Zn3Hg2MgTe6 in No. 156 / PET-OMAD-S+D3(BJ) (machine-learned potential) / isotropic shear modulus μ (Hill approximation): 13.88 GPa / modulus of elasticity (Hill average): 37.93 GPa / C11: 66.25 GPa / C12: 41.20 GPa / C13: 31.38 GPa / C33: 86.80 GPa
SrGeS2 in No. 166 / PET-OMat-S (machine-learned potential) / isotropic shear modulus μ (Hill approximation): 33.76 GPa / modulus of elasticity (Hill average): 84.02 GPa / C11: 93.75 GPa / C12: 27.90 GPa / C13: 39.60 GPa / C33: 91.89 GPa
Al2CaP2 in No. 166 / DFT (PBEsol) / isotropic shear modulus μ (Hill approximation): 45.88 GPa / modulus of elasticity (Hill average): 113.3 GPa / C11: 145.2 GPa / C12: 34.03 GPa / C13: 38.62 GPa / C33: 127.1 GPa
CdSbP in No. 24 / SevenNet-l3i5 (machine-learned potential) / isotropic shear modulus μ (Hill approximation): 10.36 GPa / modulus of elasticity (Hill average): 27.52 GPa / Voigt-Reuss-Hill Poisson ratio ν_VRH: 0.328 / longitudinal acoustic velocity (polycrystalline average): 2.758 km/s / isotropic aggregate VS: 1.395 km/s / θD^el: 154.1 K
Ge4SSe3 in R-3m / PET-OMat-S (machine-learned potential) / isotropic shear modulus μ (Hill approximation): 33.50 GPa / modulus of elasticity (Hill average): 82.84 GPa / C11: 96.40 GPa / C12: 25.16 GPa / C13: 37.81 GPa / C33: 77.48 GPa
CrAs2 in P-6m2 / BEEF-vdW / isotropic shear modulus μ (Hill approximation): 44.01 GPa / modulus of elasticity (Hill average): 113.7 GPa / C11: 120.1 GPa / C12: 67.64 GPa / C13: 52.34 GPa / C33: 265.4 GPa
ZnFeY2C in No. 123 / PET-OMat-S (machine-learned potential) / isotropic shear modulus μ (Hill approximation): 56.58 GPa / modulus of elasticity (Hill average): 143.2 GPa / C11: 207.2 GPa / C12: 25.22 GPa / C13: 39.55 GPa / C33: 313.2 GPa
ordered Al0.5Ga0.5Sb0.75P0.25 in No. 35 / DFT (PBEsol) / isotropic shear modulus μ (Hill approximation): 33.07 GPa / modulus of elasticity (Hill average): 83.51 GPa / highest zone-center phonon frequency of the computed cell: 372.4 cm-1 / Ga4Sb3P–Al4Sb3P mixing energy (P-43m endmembers as reference): 3.622 meV/atom / Voigt-Reuss-Hill Poisson ratio ν_VRH: 0.263 / Vickers hardness HV from an empirical formula: 4.994 GPa
cobalt distannide (CoSn2) in No. 225 / PET-OMAD-S (machine-learned potential) / isotropic shear modulus μ (Hill approximation): 47.51 GPa / modulus of elasticity (Hill average): 123.3 GPa / C11: 183.8 GPa / C12: 60.81 GPa / C44: 39.96 GPa / highest zone-center phonon frequency of the computed cell: 205.4 cm-1
MgZn4Se3Te2 in R3m / PET-MAD-S 1.6 (machine-learned potential) / isotropic shear modulus μ (Hill approximation): 23.49 GPa / modulus of elasticity (Hill average): 60.95 GPa / C11: 86.66 GPa / C12: 32.16 GPa / C13: 28.44 GPa / C33: 100.4 GPa
Si5C3Ge2 in Imm2 / SevenNet-l3i5 (machine-learned potential) / isotropic shear modulus μ (Hill approximation): 55.16 GPa / modulus of elasticity (Hill average): 140.8 GPa / Voigt-Reuss-Hill Poisson ratio ν_VRH: 0.277 / longitudinal acoustic velocity (polycrystalline average): 6.818 km/s / isotropic aggregate VS: 3.789 km/s / θD^el: 522.5 K
ordered Ga2Te1.5Se1.5 in No. 1 / PET-OMat-S (machine-learned potential) / isotropic shear modulus μ (Hill approximation): 16.33 GPa / modulus of elasticity (Hill average): 39.28 GPa / highest zone-center phonon frequency of the computed cell: 259.0 cm-1 / Ga2Se3–Ga2Te3 mixing energy (Cc endmembers as reference): 1.646 meV/atom / Voigt-Reuss-Hill Poisson ratio ν_VRH: 0.203 / longitudinal acoustic velocity (polycrystalline average): 2.968 km/s
Zn2C in P63/mmc / SevenNet-0 (machine-learned potential) / isotropic shear modulus μ (Hill approximation): 25.57 GPa / modulus of elasticity (Hill average): 68.73 GPa / C11: 137.0 GPa / C12: 39.26 GPa / C13: 51.83 GPa / C33: 103.3 GPa
In5Ga2As2Sb5 in No. 160 / MACE-MPA-0 (machine-learned potential) / isotropic shear modulus μ (Hill approximation): 19.77 GPa / modulus of elasticity (Hill average): 51.68 GPa / C11: 76.91 GPa / C12: 31.16 GPa / C13: 25.81 GPa / C33: 82.52 GPa
ordered Cd0.75Hg0.25S0.75Te0.25 in No. 156 / PET-OMAD-S (machine-learned potential) / isotropic shear modulus μ (Hill approximation): 14.49 GPa / modulus of elasticity (Hill average): 39.83 GPa / C11: 73.03 GPa / C12: 47.31 GPa / C13: 36.49 GPa / C33: 91.44 GPa
AlLaS2 in No. 31 / PET-OMat-S (machine-learned potential) / isotropic shear modulus μ (Hill approximation): 36.29 GPa / modulus of elasticity (Hill average): 87.35 GPa / highest zone-center phonon frequency of the computed cell: 384.5 cm-1 / Voigt-Reuss-Hill Poisson ratio ν_VRH: 0.203 / longitudinal acoustic velocity (polycrystalline average): 4.723 km/s / isotropic aggregate VS: 2.881 km/s
CrTa5 in No. 12 / PET-OMat-S (machine-learned potential) / isotropic shear modulus μ (Hill approximation): 39.52 GPa / modulus of elasticity (Hill average): 111.0 GPa / Voigt-Reuss-Hill Poisson ratio ν_VRH: 0.404 / longitudinal acoustic velocity (polycrystalline average): 3.999 km/s / isotropic aggregate VS: 1.603 km/s / θD^el: 209.3 K
LiNa2BrI2 in No. 63 / DFT (PBEsol) / isotropic shear modulus μ (Hill approximation): 11.22 GPa / modulus of elasticity (Hill average): 28.23 GPa / highest zone-center phonon frequency of the computed cell: 192.1 cm-1 / Voigt-Reuss-Hill Poisson ratio ν_VRH: 0.259 / longitudinal acoustic velocity (polycrystalline average): 3.021 km/s / isotropic aggregate VS: 1.724 km/s
Mg3Sb2O8 in No. 166 / DFT (PBEsol) / isotropic shear modulus μ (Hill approximation): 51.68 GPa / modulus of elasticity (Hill average): 134.8 GPa / C11: 193.7 GPa / C12: 69.29 GPa / C13: 73.89 GPa
Ga2Au2HfSr in No. 187 / PET-OMat-S (machine-learned potential) / isotropic shear modulus μ (Hill approximation): 38.08 GPa / modulus of elasticity (Hill average): 97.37 GPa / C11: 169.1 GPa / C12: 74.53 GPa / C13: 27.93 GPa / C33: 100.3 GPa
B4AlSb3As2 in No. 44 / SevenNet-0 (machine-learned potential) / isotropic shear modulus μ (Hill approximation): 37.10 GPa / modulus of elasticity (Hill average): 98.57 GPa / Voigt-Reuss-Hill Poisson ratio ν_VRH: 0.329 / Vickers hardness HV from an empirical formula: 5.602 GPa / longitudinal acoustic velocity (polycrystalline average): 5.219 km/s / isotropic aggregate VS: 2.637 km/s
SnSiGe5C in No. 6 / PET-MAD-S 1.6 (machine-learned potential) / isotropic shear modulus μ (Hill approximation): 45.69 GPa / modulus of elasticity (Hill average): 113.6 GPa / highest zone-center phonon frequency of the computed cell: 613.1 cm-1 / SnSi6C–SnGe6C mixing energy (Pm endmembers as reference): 9.666 meV/atom / Voigt-Reuss-Hill Poisson ratio ν_VRH: 0.243 / Vickers hardness HV from an empirical formula: 6.899 GPa
AlEuSr2 in No. 99 / SevenNet-0 (machine-learned potential) / isotropic shear modulus μ (Hill approximation): 7.53 GPa / modulus of elasticity (Hill average): 19.73 GPa / C11: 25.92 GPa / C12: 11.71 GPa / C13: 13.75 GPa / C33: 26.42 GPa
Ti3Te2Se in No. 155 / PET-OMat-S (machine-learned potential) / isotropic shear modulus μ (Hill approximation): 64.36 GPa / modulus of elasticity (Hill average): 157.9 GPa / C11: 149.4 GPa / C12: 53.97 GPa / C13: 64.30 GPa / C33: 219.8 GPa
Al9Ni2Ti in No. 2 / MEAM (force field) / isotropic shear modulus μ (Hill approximation): 43.19 GPa / modulus of elasticity (Hill average): 114.9 GPa / highest zone-center phonon frequency of the computed cell: 411.0 cm-1 / Voigt-Reuss-Hill Poisson ratio ν_VRH: 0.330 / longitudinal acoustic velocity (polycrystalline average): 6.707 km/s / isotropic aggregate VS: 3.380 km/s
AuNa4Cl3 in No. 221 / PET-MAD-S 1.6 (machine-learned potential) / isotropic shear modulus μ (Hill approximation): 12.40 GPa / modulus of elasticity (Hill average): 32.07 GPa / C11: 55.09 GPa / C12: 11.16 GPa / C44: 8.29 GPa / Voigt-Reuss-Hill Poisson ratio ν_VRH: 0.293
ordered CdS0.5Se0.25Te0.25 in No. 12 / PET-OMat-S (machine-learned potential) / isotropic shear modulus μ (Hill approximation): 25.64 GPa / modulus of elasticity (Hill average): 67.03 GPa / Voigt-Reuss-Hill Poisson ratio ν_VRH: 0.307 / longitudinal acoustic velocity (polycrystalline average): 3.813 km/s / isotropic aggregate VS: 2.012 km/s / θD^el: 233.4 K
Ca4GeSe5 in No. 79 / PET-OMAD-S (machine-learned potential) / isotropic shear modulus μ (Hill approximation): 30.86 GPa / modulus of elasticity (Hill average): 76.13 GPa / C11: 107.0 GPa / C12: 24.55 GPa / C13: 14.20 GPa / C33: 108.6 GPa
AlAuSeS in No. 28 / PET-OMat-S+D3(BJ) (machine-learned potential) / isotropic shear modulus μ (Hill approximation): 15.24 GPa / modulus of elasticity (Hill average): 38.39 GPa / highest zone-center phonon frequency of the computed cell: 476.9 cm-1 / AuAlS2–AuAlSe2 mixing energy (Pccm endmembers as reference): 1.020 meV/atom / Voigt-Reuss-Hill Poisson ratio ν_VRH: 0.260
WGe3O8 in No. 71 / PET-OMAD-S (machine-learned potential) / isotropic shear modulus μ (Hill approximation): 117.8 GPa / modulus of elasticity (Hill average): 294.8 GPa / highest zone-center phonon frequency of the computed cell: 768.9 cm-1 / Voigt-Reuss-Hill Poisson ratio ν_VRH: 0.252 / longitudinal acoustic velocity (polycrystalline average): 6.999 km/s / isotropic aggregate VS: 4.032 km/s
AgCu2Al in I-4m2 / PET-OMat-S (machine-learned potential) / isotropic shear modulus μ (Hill approximation): 29.49 GPa / modulus of elasticity (Hill average): 81.61 GPa / C11: 135.1 GPa / C12: 128.7 GPa / C13: 92.64 GPa / C33: 155.3 GPa
AlNaS2 in No. 164 / WC / isotropic shear modulus μ (Hill approximation): 39.43 GPa / modulus of elasticity (Hill average): 97.51 GPa / C11: 139.7 GPa / C12: 42.02 GPa / C13: 20.71 GPa